{"formula": "GeO2 (germania)", "sg": "Ama2, no. 40", "case": "positive charge carriers (holes)", "xc": "r2SCAN + SOC", "remark": "The holes are so heavy that they may hop rather than move in bands, which the calculation assumes", "highest power factor over relaxation time (300 K) [×10¹⁰ W/(m K² s)]": 9.4, "highest power factor over relaxation time (600 K) [×10¹⁰ W/(m K² s)]": 10, "highest power factor over relaxation time (900 K) [×10¹⁰ W/(m K² s)]": 10}
{"formula": "ScCu2Au", "sg": "I4/mmm", "case": "197Au Mössbauer spectrum", "xc": "r²SCAN", "quadrupole splitting (Au) [mm/s]": -0.99, "field gradient Vzz (Au) [×10²¹ V/m²]": -9.35, "field gradient's asymmetry (Au)": 0.00}